First-principles data

When gaseous InF3(SMe2) (name: (dimethyl sulfide)trifluoroindium) is calculated with ωB97M-V//ωB97X-D3(BJ), the sulfur 3p content of the orbital vacated by vertical electron removal is 70 %, the fluorine 2p content of the orbital vacated by vertical electron removal is 12 %, the hydrogen 1s content of the orbital vacated by vertical electron removal is 10 % and the root-mean-square (RMS) radius of the orbital from which the electron is removed in vertical ionization is 1.9 angstrom. We ran ωB97M-V//ωB97X-D3(BJ) on gaseous Zn(SH)2 (name: bis(sulfanyl)zinc) and found that its sulfur 3p content of the orbital vacated by vertical electron removal is 97 % and its root-mean-square (RMS) radius of the orbital from which the electron is removed in vertical ionization is 1.4 angstrom. We ran ωB97M-V//ωB97X-D3(BJ) on gaseous MoCl5(SH) (name: pentachloro(sulfanyl)molybdenum) and found that its sulfur 3p content of the orbital vacated by vertical electron removal is 64 %, its chlorine 3p content of the orbital vacated by vertical electron removal is 28 %, its molybdenum 4d content of the orbital vacated by vertical electron removal is 7 % and its root-mean-square (RMS) radius of the orbital from which the electron is removed in vertical ionization is 2.0 angstrom. When gaseous BMe2(SMe) (name: (methanethiolato)dimethylborane) is calculated with ωB97M-V//ωB97X-D3(BJ), the sulfur 3p content of the orbital vacated by vertical electron removal is 78 %, the boron 2p content of the orbital vacated by vertical electron removal is 10 %, the hydrogen 1s content of the orbital vacated by vertical electron removal is 8 % and the root-mean-square (RMS) radius of the orbital from which the electron is removed in vertical ionization is 1.5 angstrom. We ran ωB97M-V//ωB97X-D3(BJ) on gaseous CdS (name: cadmium monosulfide) and found that its sulfur 3p content of the orbital vacated by vertical electron removal is 96 % and its root-mean-square (RMS) radius of the orbital from which the electron is removed in vertical ionization is 1.4 angstrom. We ran ωB97M-V//ωB97X-D3(BJ) on gaseous SBr2 (name: sulfur dibromide) and found that its sulfur 3p content of the orbital vacated by vertical electron removal is 58 %, its bromine 4p content of the orbital vacated by vertical electron removal is 41 % and its root-mean-square (RMS) radius of the orbital from which the electron is removed in vertical ionization is 1.8 angstrom. We ran ωB97M-V//ωB97X-D3(BJ) on gaseous GeMe3(StBu) (name: (tert-butanethiolato)trimethylgermane) and found that its sulfur 3p content of the orbital vacated by vertical electron removal is 86 %, its carbon 2p content of the orbital vacated by vertical electron removal is 9 % and its root-mean-square (RMS) radius of the orbital from which the electron is removed in vertical ionization is 1.7 angstrom. We ran ωB97M-V//ωB97X-D3(BJ) on gaseous TaCl5(SMe2) (name: pentachloro(dimethyl sulfide)tantalum) and found that its sulfur 3p content of the orbital vacated by vertical electron removal is 66 %, its chlorine 3p content of the orbital vacated by vertical electron removal is 21 %, its hydrogen 1s content of the orbital vacated by vertical electron removal is 8 % and its root-mean-square (RMS) radius of the orbital from which the electron is removed in vertical ionization is 2.1 angstrom. When gaseous In(SH)3 (name: tris(sulfanyl)indium) is calculated with ωB97M-V//ωB97X-D3(BJ), the sulfur 3p content of the orbital vacated by vertical electron removal is 98 % and the root-mean-square (RMS) radius of the orbital from which the electron is removed in vertical ionization is 1.9 angstrom. We ran ωB97M-V//ωB97X-D3(BJ) on gaseous AlCl2(StBu) (name: (tert-butanethiolato)dichloroaluminium) and found that its sulfur 3p content of the orbital vacated by vertical electron removal is 84 %, its aluminum 3p content of the orbital vacated by vertical electron removal is 4 %, its carbon 2p content of the orbital vacated by vertical electron removal is 4 % and its root-mean-square (RMS) radius of the orbital from which the electron is removed in vertical ionization is 1.6 angstrom. When gaseous SiH3(SMe) (name: (methanethiolato)silane) is calculated with ωB97M-V//ωB97X-D3(BJ), the sulfur 3p content of the orbital vacated by vertical electron removal is 85 %, the hydrogen 1s content of the orbital vacated by vertical electron removal is 13 % and the root-mean-square (RMS) radius of the orbital from which the electron is removed in vertical ionization is 1.6 angstrom. When gaseous BBr2(SH) (name: dibromo(sulfanyl)borane) is calculated with ωB97M-V//ωB97X-D3(BJ), the sulfur 3p content of the orbital vacated by vertical electron removal is 70 %, the bromine 4p content of the orbital vacated by vertical electron removal is 28 % and the root-mean-square (RMS) radius of the orbital from which the electron is removed in vertical ionization is 1.9 angstrom. We ran ωB97M-V//ωB97X-D3(BJ) on gaseous Sn(SH)4 (name: tetrakis(sulfanyl)tin) and found that its sulfur 3p content of the orbital vacated by vertical electron removal is 99 % and its root-mean-square (RMS) radius of the orbital from which the electron is removed in vertical ionization is 2.1 angstrom. We ran ωB97M-V//ωB97X-D3(BJ) on gaseous AlS (name: aluminium monosulfide) and found that its sulfur 3p content of the orbital vacated by vertical electron removal is 85 %, its aluminum 3p content of the orbital vacated by vertical electron removal is 13 % and its root-mean-square (RMS) radius of the orbital from which the electron is removed in vertical ionization is 1.4 angstrom. We ran ωB97M-V//ωB97X-D3(BJ) on gaseous RuS2 (name: ruthenium disulfide) (remark: a ground state's spin is unsure) and found that its sulfur 3p content of the orbital vacated by vertical electron removal is 49 %, its ruthenium 4d content of the orbital vacated by vertical electron removal is 36 %, its ruthenium 5s content of the orbital vacated by vertical electron removal is 12 % and its root-mean-square (RMS) radius of the orbital from which the electron is removed in vertical ionization is 1.9 angstrom. When gaseous CoS2 (name: cobalt disulfide) is calculated with ωB97M-V//ωB97X-D3(BJ) (remark: a ground state's spin is unsure), the sulfur 3p content of the orbital vacated by vertical electron removal is 97 % and the root-mean-square (RMS) radius of the orbital from which the electron is removed in vertical ionization is 2.4 angstrom. We ran ωB97M-V//ωB97X-D3(BJ) on gaseous GeS (name: germanium monosulfide) and found that its sulfur 3p content of the orbital vacated by vertical electron removal is 76 %, its germanium 4p content of the orbital vacated by vertical electron removal is 22 % and its root-mean-square (RMS) radius of the orbital from which the electron is removed in vertical ionization is 1.4 angstrom. When gaseous Sn(SH)2 (name: bis(sulfanyl)tin) is calculated with ωB97M-V//ωB97X-D3(BJ), the sulfur 3p content of the orbital vacated by vertical electron removal is 44 %, the tin 5p content of the orbital vacated by vertical electron removal is 27 %, the tin 5s content of the orbital vacated by vertical electron removal is 24 % and the root-mean-square (RMS) radius of the orbital from which the electron is removed in vertical ionization is 2.2 angstrom. We ran ωB97M-V//ωB97X-D3(BJ) on gaseous CF3SH (name: trifluoromethanethiol) and found that its sulfur 3p content of the orbital vacated by vertical electron removal is 93 %, its fluorine 2p content of the orbital vacated by vertical electron removal is 5 % and its root-mean-square (RMS) radius of the orbital from which the electron is removed in vertical ionization is 1.3 angstrom. We ran ωB97M-V//ωB97X-D3(BJ) on gaseous ReS2 (name: rhenium disulfide) and found that its sulfur 3p content of the orbital vacated by vertical electron removal is 48 %, its rhenium 5d content of the orbital vacated by vertical electron removal is 31 %, its rhenium 6s content of the orbital vacated by vertical electron removal is 16 %, its proportion of the orbital vacated on vertical ionisation lying outside the occupied shells of the free atoms is 5 % and its root-mean-square (RMS) radius of the orbital from which the electron is removed in vertical ionization is 1.9 angstrom. When gaseous PCl2(SH) (name: dichloro(sulfanyl)phosphine) is calculated with ωB97M-V//ωB97X-D3(BJ), the sulfur 3p content of the orbital vacated by vertical electron removal is 34 %, the chlorine 3p content of the orbital vacated by vertical electron removal is 27 %, the phosphorus 3p content of the orbital vacated by vertical electron removal is 24 %, the phosphorus 3s content of the orbital vacated by vertical electron removal is 13 % and the root-mean-square (RMS) radius of the orbital from which the electron is removed in vertical ionization is 2.0 angstrom. When gaseous Ga(SH) (name: (sulfanyl)gallium) is calculated with ωB97M-V//ωB97X-D3(BJ), the sulfur 3p content of the orbital vacated by vertical electron removal is 50 %, the gallium 4s content of the orbital vacated by vertical electron removal is 30 %, the gallium 4p content of the orbital vacated by vertical electron removal is 15 %, the proportion of the orbital vacated on vertical ionisation lying outside the occupied shells of the free atoms is 4 % and the root-mean-square (RMS) radius of the orbital from which the electron is removed in vertical ionization is 2.0 angstrom.